First-principles data

Within r2SCAN, an O vacancy with added NH near the interface of amorphous SiO2 on amorphous InGaZnO4 (0.7 Å into the amorphous InGaZnO4 from interface 2) (remark: one site in one model; a lower structure may be missing; not checked against measurements) is found to have a passivation reaction energy (negative if exothermic) exchanging atoms with N2 molecules and H2 molecules (Fermi level at mid-gap of amorphous InGaZnO4) of 0.66 eV and a passivation reaction energy (negative if exothermic) from NH3, releasing H2 (Fermi level at mid-gap of amorphous InGaZnO4) of 1.65 eV.